Computed values

formula; case; functional; remark; result
ferroelectric orthorhombic hafnium oxide; Zr_Hf–O_i, charge -1, spin 1/2, about C1 symmetry, nucleus: Hf with 8 O at 2.02 to 2.88 Å, 2.88 Å from the atom with the most spin; HSE06; "this charge is never the stable one; the electron may be partly the host's own"; "integrated spin magnetization in the atom's Voronoi volume -0.008 electrons; d-projected spin magnetization within the atom's PAW sphere -0.008 electrons"
4H-silicon carbide; As_Si–Cl_C, 4H polytype, charge -1, spin 1/2, on the hexagonal site of C and the hexagonal site of Si, about C1 symmetry, nucleus: Si with 4 C at 1.88 to 1.89 Å, 2.66 Å from the atom with the most spin; r2SCAN on HSE06 geometries; -; integrated spin magnetization in the atom's Voronoi volume 0.060 electrons